L10 FePd in P4/mmm (at 1.5 GPa) was studied in CHGNet 0.3.0 (machine-learned potential), where its enthalpy relative to the CsCl-type phase equals -8.550 meV atom⁻¹.